Al₂SiO (I4̄2d) was studied in r²SCAN, where its cell volume per atom equals 15.5 Å³/atom.
SrZnF5 (C2/c) was studied in GGA-PBEsol (remark: without LO-TO splitting), where its highest Γ-point phonon frequency equals 556 1/cm.
Within HSE, A15 Mo₃Sn (Pm3̄n) (-1.6% (110) biaxial strain) is found to have a density of electronic states g(E) within roughly 0.2 eV on either side of the Fermi level of 0.465 states/eV per atom, a strain energy per atom of 11.09 meV atom⁻¹ and an average in-plane stress (σ_xx + σ_yy)/2 (tensile > 0) of -6.900 GPa.
Within GGA-PBEsol, TaIr3 (P63/mmc) is found to have an electrical resistivity at 300 K of 8.9 μΩ-cm.